Crystal  Symmetry  Case  Functional  Median heat-carrier speed in the most thermally conductive direction [km/s]  Median relaxation time τ of the heat carriers in the direction of maximum thermal conductivity [ps]
Sr2FeO3Cl  P4/nmm  temperature: 300 K  r²SCAN+U  2.3  6.6
CuAlP2S6  R3  at 300 K  r²SCAN+rVV10  3.2  18